{"formula": "amorphous SiO₂ surface with OH at an areal density of 4.1 nm⁻²", "case": "C atom (in a molecule with no bond to the surface; bonded to 3 H and C; 0.5 Å below the adsorbate-free surface's top heavy atom) of intact adsorbed GaEt3, θ = 0.69 nm⁻²", "xc": "r²SCAN+rVV10", "remark": "one small patch, and a learned potential made the glass; the surface is metastable, as it has a lower form", "internuclear distance of the carbon-hydrogen bond [Å]": 1.10, "interatomic distance between bonded C atoms [Å]": 1.53}
{"formula": "reduced-density amorphous InGaZnO₄ (ρ = 4.75 g cm⁻³)", "case": "O atom (bonded to 1 Ga and 3 Zn; to 1 In and 2 Zn without the defect; 3.80 Å from the defect) at interstitial H (charge -1; as a hydroxyl; nearest metals Zn at 2.4 Å, In at 2.7 Å, Ga at 3.0 Å, Zn at 3.4 Å and Zn at 4.0 Å)", "xc": "r2SCAN", "remark": "such values missed their lab check; a learned potential made the glass; metals trap two of the electrons, and in HSE06 such forms are almost never as stable as charge +1; includes a lasting rearrangement of the glass", "¹⁷O quadrupolar coupling constant C_Q [MHz]": 3.82, "asymmetry parameter of the nuclear quadrupole interaction": 0.80}
{"formula": "amorphous In-Ga-Zn oxide (In:Ga:Zn = 5:1:3)", "case": "Ga atom (bonded to 4 O; 2.53 Å from the defect) at interstitial H (charge -1; as H on metal; nearest metals In at 1.8 Å, Zn at 1.9 Å, In at 2.3 Å, Ga at 2.5 Å and Zn at 3.4 Å)", "xc": "HSE06 on r²SCAN geometries", "remark": "such values missed their lab check; a learned potential made the glass; usually not the lowest form at this charge", "⁷¹Ga quadrupolar coupling constant C_Q [MHz]": 12.6}
{"formula": "aqueous equilibrium [In(H2O)6]³⁺ + C10H12N2O8⁴⁻ ⇌ [In(C10H12N2O8)(H2O)2]⁻ + 4 H2O", "case": "ligand, in any protonation state: ethylenediaminetetraacetate", "xc": "LC-ωPBE-D3(BJ)/SMD//B3LYP-D4 with no outer waters", "remark": "the same calculation in ωB97M-V/SMD missed its lab check; the method's mean absolute error on like measurements is 8.8 log units", "log K for binding at 25 °C": 62.1}
{"formula": "amorphous In-Ga oxide (In:Ga = 1:5)", "case": "Ga atom (bonded to 5 O; 3.56 Å from the defect) at an O vacancy holding one H (charge -1; as H on metal; the missing O was bonded to 3 Ga; nearest metals Ga at 2.1 Å, Ga at 2.2 Å, Ga at 2.3 Å, Ga at 3.1 Å and Ga at 3.7 Å)", "xc": "LAK on r²SCAN geometries", "remark": "such values missed their lab check; a learned potential made the glass; metals trap two of the electrons, and in HSE06 such forms are almost never as stable as charge +1; includes a lasting rearrangement of the glass", "⁷¹Ga quadrupolar coupling constant C_Q [MHz]": 20.2}
{"formula": "Pt₅Ca", "sg": "P6/mmm", "xc": "r²SCAN + SOC", "remark": "not checked against measurements", "ρ₀λ product along a (constant mean free path approximation) [×10⁻¹⁶ Ω m²]": 16.5, "product of bulk resistivity and electron mean free path for current along c, with constant mean free path [×10⁻¹⁶ Ω m²]": 10.7, "direction-averaged ρ₀λ product (constant mean free path approximation) [×10⁻¹⁶ Ω m²]": 14.0}
{"formula": "corundum-type Ga₂O₃", "case": "Hf dopant on a Ga site", "xc": "HSE06 + a hydrogenic model with r²SCAN's band mass", "remark": "spin-orbit coupling matters here, and is left out; less sure for a partly filled d or f shell; the host's gap may be too narrow; this method missed its lab check", "(1+/0) donor level above the valence band [eV]": 4.62, "(1+/0) donor level below the conduction band [eV]": 0.02}
{"formula": "the reaction CH3N* → CH2N* + H* on Si-terminated MnP-type RhSi(011) (axes b < a < c)", "xc": "harmonic transition-state theory on r²SCAN+rVV10//rev-vdW-DF2", "remark": "the same calculation in rev-vdW-DF2 missed its lab check on barriers", "log10(k_f/s⁻¹) at 200 °C": 9.5, "log10(k_f/s⁻¹) at 300 °C": 10.0, "log10(k_f/s⁻¹) at 400 °C": 10.4, "log10 of the reverse rate constant in s⁻¹ at 300 °C, per site at unit coverages": 6.8}
{"formula": "clean W(110) surface", "case": "MoCl5 adsorbed on a full inhibitor layer of 1,3-diisopropylimidazol-2-ylidene (bound by IiPr → C9H15N2* + ½ H2; 1.3 per nm²), 1.48 nm² surface unit cell", "xc": "transition-state theory on r²SCAN+rVV10", "remark": "not checked against measurements; the inhibitors move aside, over an unknown barrier; with estimated vibrations", "Arrhenius activation energy E_a,des for desorption of the intact molecule, T = 400 °C [eV]": 6.04, "log10 of the desorption prefactor of the molecularly adsorbed species in s⁻¹ at 400 °C": 18.7, "decadic logarithm of the molecular desorption rate constant in s⁻¹ at 250 °C": -39.5, "decadic logarithm of the molecular desorption rate constant in s⁻¹ at 400 °C": -26.6, "decadic logarithm of the molecular desorption rate constant in s⁻¹ at 550 °C": -18.3}
{"formula": "gas-phase electron–HfFCl₂ collision process yielding the HfCl₂⁺ fragment ion, a neutral F atom and 2 free electrons", "xc": "B2GP-PLYP-D3(BJ)//ωB97X-D3(BJ)", "remark": "not checked against measurements", "thermodynamic threshold (T = 0 K) [eV]": 14.27}
{"formula": "beta-Si3N4", "sg": "P63/m", "case": "Zr on Si's site, net spin 1 μB at charge -1 and 0 μB at charge -2", "xc": "HISS", "remark": "such values missed their lab check", "relaxation energy in charge state -1, from the equilibrium geometry of charge state -2 [eV]": 1.68, "Huang–Rhys factor on the q = -1 potential energy surface, starting from the q = -2 structure": 33, "effective mode energy in charge state -1, one-dimensional -1/-2 configuration coordinate [meV]": 47, "relaxation energy in charge state -2, from the equilibrium geometry of charge state -1 [eV]": 1.20, "Huang–Rhys factor on the q = -2 potential energy surface, starting from the q = -1 structure": 23, "effective mode energy in charge state -2, one-dimensional -1/-2 configuration coordinate [meV]": 47}
{"formula": "gas-phase reaction ZnCl(OtBu) → ZnCl(OH) + Me2C=CH2", "xc": "ωB97M-V//PBE0-D3(BJ)", "remark": "not checked against measurements", "ΔH^‡(298 K), single step [kJ mol⁻¹]": 244.0, "Gibbs free energy of activation at 298 K and 1 bar (one step) [kJ mol⁻¹]": 241, "Gibbs free energy of activation at 500 K and 1 bar (one step) [kJ mol⁻¹]": 239, "Gibbs free energy of activation at 700 K and 1 bar (one step) [kJ mol⁻¹]": 237}